First-principles data

Sb₂Te₃, primary knock-on tellurium atom, tetradymite structure, primary knock-on atom coordinated by 3 Sb, 140-atom simulation cell at 0 K with the r2SCAN+rVV10 lattice, recoil roughly parallel to one bond, toward the neighbour (about 3° off), 3° from the nearest bond direction, 53° from [0001], straight-line path passing 0.2 Å from the Sb atom 3.0 Å ahead, single 35.7 eV recoil event by r2SCAN molecular dynamics => primary knock-on atom (PKA) kinetic energy Ek at a simulation time of 7.45 fs 34.54 eV, primary knock-on atom (PKA) kinetic energy Ek at a simulation time of 10.58 fs 32.54 eV, primary knock-on atom (PKA) kinetic energy Ek at a simulation time of 15.55 fs 24.99 eV, primary knock-on atom (PKA) kinetic energy Ek at a simulation time of 24.78 fs 3.72 eV, primary knock-on atom (PKA) kinetic energy Ek at a simulation time of 34.33 fs 0.37 eV, primary knock-on atom (PKA) kinetic energy Ek at a simulation time of 53.32 fs 0.56 eV